We ran r²SCAN on a neutral Te vacancy in Cu2GeSeTe2 in Cmc21, No. 36 (36-atom cell) and found that its mean outward NN displacement Δr around the defect is 0.302 Å and its maximum host-atom displacement is 0.629 Å.
When a neutral As vacancy (site 2 of 3) in Ba2AuCu3As4 in P-4m2, No. 115 (40-atom cell) is calculated with r²SCAN, the mean outward NN displacement Δr around the defect is 0.170 Å and the maximum host-atom displacement is 0.170 Å.
When a neutral O vacancy in MnGa2O4 in I-4, No. 82 (35-atom cell) is calculated with r²SCAN, the mean outward NN displacement Δr around the defect is -0.144 Å and the maximum host-atom displacement is 0.348 Å.
When a neutral Ba vacancy in Ba2Lu2O5 in Ima2, No. 46 (36-atom cell) is calculated with r²SCAN, the mean outward NN displacement Δr around the defect is 0.175 Å and the maximum host-atom displacement is 0.360 Å.
When a neutral Ge-on-Se antisite defect (site 3 of 5) in Ge7SSe5Te in Cm, No. 8 (42-atom cell) is calculated with GGA-PBEsol, the mean outward NN displacement Δr around the defect is -0.143 Å and the maximum host-atom displacement is 0.263 Å.
When a neutral As vacancy in CuCoAs in P4/nmm, No. 129 (24-atom cell) is calculated with GGA-PBEsol, the mean outward NN displacement Δr around the defect is -0.286 Å and the maximum host-atom displacement is 0.714 Å.
When a neutral Sn-on-Pb antisite (site 1 of 2) in Pb3Sn3S4Se2 in P-1 (36-atom cell) is calculated with r²SCAN, the mean outward NN displacement Δr around the defect is -0.036 Å.
When a neutral C vacancy (next to 6 Ti) in TiNbAlC in P-3m1 (32-atom cell) is calculated with r²SCAN, the mean outward NN displacement Δr around the defect is 0.073 Å and the maximum host-atom displacement is 0.074 Å.
We ran r²SCAN on a neutral C vacancy (site 5 of 6) in Nb3WSi2C6 in P3m1 (36-atom cell) and found that its mean outward NN displacement Δr around the defect is -0.168 Å and its maximum host-atom displacement is 0.458 Å.
When a neutral S vacancy in SrH2S2 in P-3m1 (45-atom cell) is calculated with r²SCAN+D3(BJ), the mean outward NN displacement Δr around the defect is -1.886 Å and the maximum host-atom displacement is 1.886 Å.
We ran r²SCAN on a neutral Al vacancy (site 2 of 2) in ordered Ga0.4Al0.6N in C2/m, No. 12 (40-atom cell) and found that its mean outward NN displacement Δr around the defect is 0.142 Å and its maximum host-atom displacement is 0.168 Å.
We ran r²SCAN on a neutral Sb vacancy (site 1 of 7) in InAl6Sb7 in R3m, No. 160 (42-atom cell) and found that its mean outward NN displacement Δr around the defect is -0.281 Å and its maximum host-atom displacement is 0.779 Å.
We ran GGA-PBEsol on a neutral Ti vacancy in tetragonal BaTiO3 in P4mm, No. 99 (40-atom cell) and found that its mean outward NN displacement Δr around the defect is 0.170 Å and its maximum host-atom displacement is 0.227 Å.
We ran r²SCAN on a neutral Si vacancy (site 1 of 4) in SnSi2 in P2/m, No. 10 (24-atom cell) and found that its mean outward NN displacement Δr around the defect is -0.470 Å and its maximum host-atom displacement is 1.998 Å.
We ran r²SCAN on a neutral Ga vacancy (8-fold site) in SrAu6Ga4 in P-6m2, No. 187 (33-atom cell) and found that its mean outward NN displacement Δr around the defect is -0.180 Å and its maximum host-atom displacement is 0.859 Å.
When a neutral Si vacancy (site 2 of 7) in ordered Sn0.5Si3.5C in Cm, No. 8 (30-atom cell) is calculated with r²SCAN, the mean outward NN displacement Δr around the defect is -0.302 Å and the maximum host-atom displacement is 0.723 Å.